Simulation summary

Within r2SCAN with HSE06 band edges, a Li substitutional on Mg (Li_Mg) in magnesium metaphosphate (MgP2O6) (No. 15) (4c site at fractional coordinates (0.25, 0.25, 0), growth optimized for forming this defect) (remark: further charges may be stable) is found to have a defect formation energy ΔH_D,q (q = 0, E_F = E_V) of 1.31 eV and a defect formation energy ΔH_D,q (q = -1, E_F = E_V) of 3.37 eV.

The (100) surface of Sr3Zn2In4 (C2/m) (ending in half a plane of Sr over In) was studied in r2SCAN meta-GGA, where its surface energy per unit area equals 0.6 J m-2.